First-principles data

LaScAl2O6 (space group P4/mmm); DFT-PBEsol (remark: doubtful: it includes the strain energy of another functional's geometry); formation energy: -3.21 eV/atom
ZrTiSi2 (space group Pmmm), at 2 GPa; DFT-PBEsol; volume per atom: 15.6 Å^3/atom
Sr3ReH7 (space group P63/mmc), under uniaxial strain of +3% in the [0001] direction; RPBE; conduction-band effective mass: 1.06 m_e
MgZnO2 (space group Pmma), -2% (100) biaxial strain; PBE+D3(BJ); E_strain: 7.815 meV per atom; average in-plane stress (tensile positive): -5.607 GPa
Hf2TiS3Se3, 2D form, under an in-plane biaxial strain of +1%; SCAN; calculated band gap: 0.71 eV
TaNbC2 (space group R-3m); DFT-PBEsol; DOS within ~0.2 eV of EF: 0.340 states/eV per atom; mean Fermi speed: 7.467 10⁵ m/s; Voigt–Reuss–Hill shear modulus: 221.1 GPa; isotropic Young's modulus in the Voigt–Reuss–Hill (VRH) scheme: 542.8 GPa; elastic stiffness coefficient c11: 611.5 GPa; elastic stiffness coefficient c12: 172.5 GPa
CoCu (space group P-6m2), -1.6% (11-20) biaxial strain; DFT (LDA); magnetic moment: 0.71 μB per atom
Hf2NbMoC4 (space group R3m); rev-vdW-DF2; calculated band gap: 0.00 eV
Sr2TiRuO6 (space group I4/m), +3% uniaxial strain along [001]; DFT-PBE; magnetic moment: 0.20 μB per atom
AsSbSTe2, 2D form; DFT-PBE; EA: 4.24 eV
LiCH3S3 (space group Pna21); r2SCAN+D3(BJ) (remark: doubtful); hole effective mass (harmonic mean over directions): 3.017 m_e
In6As5N (space group P31m), +1.2% (0001) biaxial strain; DFT (LDA); calculated band gap: 0.00 eV
WMo3Te8 (space group P-6m2); rev-vdW-DF2; volume per atom: 25.4 Å^3/atom
wurtzite cadmium(II) telluride (space group P63mc); DFT-PBEsol; lowest zone-centre optic mode frequency (negative when imaginary): 27.50 cm-1
zinc-blende hafnium monocarbide; DFT-PBE; volume per atom: 16.1 Å^3/atom
MnCo4Ni3 (space group P-4m2), under uniaxial strain of +2% in the [001] direction; DFT-PBEsol; volume per atom: 10.7 Å^3/atom